Task: estimate the RPBE on r2SCAN geometries result for In-for-Hf substitution in amorphous Hf₄₁Si₁₁N₄₈ (mean over sites) (remark: not checked against measurements; a learned potential made the glass; some hops differ from the host atom's; sites were chosen for an easy hop of the host's atom).
Answer: impurity–vacancy binding energy with a neighboring V_Hf (positive values mean attraction) 0.01 eV